## beta-Ga<sub>2</sub>O<sub>3</sub>, Fe<sub>Ga</sub>-Zn<sub>Ga</sub> complex, charge 0, spin 2, on the Ga site with 4 O at a mean 1.84 Å and the Ga site with 6 O at a mean 2.00 Å, about C1 symmetry
DD-PBE0 on HSE06 geometries results
spin population summed over all Fe atoms: 3.63 electrons
spin population summed over all Ga atoms: 0.03 electrons
spin population summed over all O atoms: 0.34 electrons
spin population summed over all Zn atoms: 0.00 electrons

## adsorbed Ta(CH<sub>3</sub>OH)(CH<sub>3</sub>O)<sub>4</sub>(NH<sub>2</sub>) on ε-TaN(10-11) (N termination)
rev-vdW-DF2 results
remark: some starts fell apart, so it may be short-lived
sum of net atomic Bader charges over the adsorbate: -0.47 e
adsorption-induced work function change at a coverage of one adsorbate per 1.96 nm²: -0.63 eV
highest unscaled harmonic adsorbate frequency ω<sub>max</sub>: 3553 cm-1

## Sn-substituted GaP (F-43m, 1.56% Sn occupancy on the Ga site, 3.9×10²⁰ cm⁻³), periodic charge-neutral doping, pristine r2SCAN lattice constants, SOC not included
r2SCAN results
remark: not checked against measurements; the sampled k-points may miss some valleys
Fermi level position with respect to the conduction band edge (E<sub>F</sub> − E<sub>c</sub>): 0.135 eV

## amorphous In-Ga-Zn oxide (In:Ga:Zn = 3:1:1), In atom (bonded to 6 O; 3.53 Å from the defect) at an O vacancy (charge 0; the missing O was bonded to 1 In and 2 Ga; nearest metals In at 1.5 Å, Ga at 1.6 Å, Ga at 2.4 Å, Zn at 2.7 Å and In at 3.4 Å)
r2SCAN results
remark: such values missed their lab check, which had only other elements; a learned potential made the glass
quadrupole coupling constant C_Q of ¹¹⁵In: -234 MHz
electric field gradient asymmetry parameter: 0.60